DFT results

| compound | case | functional | remark | result |
|---|---|---|---|---|
| a C dangling bond (backed by three C) near the interface of SiO2 on diamond(111) | 0.7 Å into the diamond from interface 1, total charge 0, reaction: C• + H2 → C-H + H | HISS | one path at one site in one model; not checked against measurements | initial-state energy relative to the isolated neutral dangling bond and gas-phase H2 0.05 eV; ΔE_TS vs. DB⁰ + H2(g) 0.72 eV; E_FS relative to neutral DB + H2(g) 0.04 eV; energy of the separated products relative to the separated reactants -0.01 eV |
| rutile tin dioxide | substitutional vanadium on the Sn site, with the pure elements as reservoirs | r2SCAN with HSE06 band edges | not checked against measurements | formation energy with the Fermi level at midgap -2.17 eV; equilibrium charge state for a mid-gap Fermi level 1 e |
| a-SiO2 terminated by OH at an areal density of 4.1 nm⁻² | band of the scissor of SiH2 bonded to I and O (one mode per cell) at the reacting site after the step O-H* + SiH2I2 → O-SiH2I* + HI, 1.5 nm² cell | r2SCAN+rVV10 | not checked against measurements; one small patch, and a learned potential made the glass; the product may have lower forms | infrared intensity per cell for polarization perpendicular to the surface 27 km/mol |
| gas-phase reaction HfCp2(NEt2)2 → HfCp2(NEt2) + NEt2 | - | a collision-limit estimate on ωB97M(2)//PBE0-D3(BJ) | not checked against measurements | log10 of the upper-bound first-order rate constant (s⁻¹) in the high-pressure limit at 200 °C -13.2; log10 of the upper-bound first-order rate constant (s⁻¹) in the high-pressure limit at 300 °C -7.3; log10 of the upper-bound first-order rate constant (s⁻¹) in the high-pressure limit at 400 °C -3.1 |